DFT results

According to rev-vdW-DF2, monoclinic SeBr3 (Cm) (on the lattice of TeBr3) (remark: doubtful) has an average electron effective mass of 1.73 m₀.
According to r²SCAN, MgGa2O4 (Pnma) (+2.25% shear strain between [100] and [010]) has an average electron effective mass of 0.28 m₀.
At the mBEEF level, rhombohedral NiPtHf2Si2 (R3m) shows an average electron effective mass of 1.22 m₀.
According to BEEF-vdW, rhombohedral AuBa2O2Br (R-3m) has an average electron effective mass of 0.75 m₀.
According to HSE06+D3(BJ), orthorhombic C3H20N4Se10 (Fmm2) has an average electron effective mass of 0.93 m₀.
At the r²SCAN level, Mg2CdZnTe4 (I-42m) shows an average electron effective mass of 0.16 m₀.
At the LAK level, Ba2SnTeS6 (Pmn21) shows an average electron effective mass of 0.63 m₀.
According to r²SCAN, Ag6TeO6 (R-3) has an average electron effective mass of 0.56 m₀.
At the WC level, monoclinic Hg2PdRb2Cl8 (C2/m) shows an average electron effective mass of 1.97 m₀.
At the HLE17 level, tetragonal HfCs2Br5I (I4mm) (+1% biaxial strain in the (110) plane) (remark: doubtful) shows an average electron effective mass of 2.72 m₀.
At the LDA level, Sn4AtI7 (Cm) (on the lattice of Pb4AtI7) shows an average electron effective mass of 0.27 m₀.
At the PBEsol level, LiHfIrSn (F-43m) (remark: doubtful) shows an average electron effective mass of 6.76 m₀.
According to LAK, rhombohedral InCsS2 (R-3m) (on the lattice of CsScS2) has an average electron effective mass of 0.41 m₀.
At the r²SCAN level, cubic AgBC4N4 (P-43m) (+0.8% uniaxial strain along [001]) shows an average electron effective mass of 2.56 m₀.
At the PBEsol level, monoclinic Al5In3PAs7 (Pm) shows an average electron effective mass of 0.08 m₀.
At the optPBE-vdW level, tetragonal InAg2BS4 (I-4) shows an average electron effective mass of 0.17 m₀.
At the HISS level, monoclinic Ge2H8NO2P (P2_1/c) shows an average electron effective mass of 1.47 m₀.
According to PBEsol, monoclinic ScAl4LaO9 (Cm) (remark: doubtful) has an average electron effective mass of 0.97 m₀.
At the HISS level, C18H4F4N4S4 (P-1) (at 4.5 GPa) shows an average electron effective mass of 1.41 m₀.
According to rVV10, Na2BaSiSe4 (I-42m) has an average electron effective mass of 0.45 m₀.
According to r²SCAN, rhombohedral Bi2Se3 (R-3) (remark: doubtful) has an average electron effective mass of 0.35 m₀. In experiments on Bi2Se3 (trigonal, R-3m), the electron mass is 0.15 m_e (density-of-states).
According to SOGGA11, monoclinic KSeO2F (P2_1/m) (remark: doubtful) has an average electron effective mass of 1.20 m₀.
At the r²SCAN level, Ag2SnS2Te (Imm2) shows an average electron effective mass of 0.09 m₀.
At the r²SCAN level, anticotunnite Li2O (+1.5% uniaxial strain along [001], other dimensions held) (remark: doubtful: the differences between the cells may be largely numerical noise or rounding) shows an average electron effective mass of 0.83 m₀.
According to r²SCAN, orthorhombic HgLi2SiS2Se2 (Fmm2) has an average electron effective mass of 0.22 m₀.
At the SOGGA level, trigonal Mo2WSe4Te2 (P3m1) (remark: doubtful) shows an average electron effective mass of 0.67 m₀.
At the r²SCAN level, tetragonal Hf4N2O5 (I4cm) shows an average electron effective mass of 0.81 m₀.
According to rev-vdW-DF2, monoclinic Ga4Te2SeS (Pm) (-1% uniaxial strain along [010]) (remark: doubtful: the gap is so narrow that the bands may be inverted) has an average electron effective mass of 0.14 m₀.
At the PBEsol level, MgPb3Sn2S6 (P3m1) (on the lattice of MgPb3Sn2Se6) (remark: doubtful: the gap is so narrow that the bands may be inverted) shows an average electron effective mass of 0.25 m₀.
According to PBEsol, monoclinic ordered In0.5Al1.5O3 (C2/m) has an average electron effective mass of 0.34 m₀.
At the PBEsol level, orthorhombic WBi2O6 (Aea2) (-4.5% biaxial strain in the (001) plane) (remark: doubtful) shows an average electron effective mass of 1.56 m₀.
According to TASK, Rb2AlGaS4 (C2) (remark: doubtful: the cell may not be fully relaxed) has an average electron effective mass of 2.22 m₀.